## fluorinated α-Al₂O₃(0001) with 15.3 F/nm², reaction Al(C2H5)2* + F* + C2H6(g) → Al(C2H5)3* + HF(g) at a top Al atom (originally bonded to 3 O and 3 F), in-plane supercell area: 1.37 nm2
HSE06-D3(BJ)//r2SCAN+rVV10 results
remark: not checked against measurements
reaction energy ΔE for taking up the ligand: 3.11 eV

## amorphous HfO2 with 6.7 F per nm², reaction Hf* + F* + HCOOH(g) → Hf(HCOO)* + HF(g) at a top Hf atom (originally bonded to 5 F and 1 O), 1.19 nm² cell
rev-vdW-DF2//r2SCAN+rVV10 results
remark: not checked against measurements; one patch of a glass that a learned potential made; the surface is metastable, as it has a lower form
reaction energy ΔE for taking up the ligand: -0.11 eV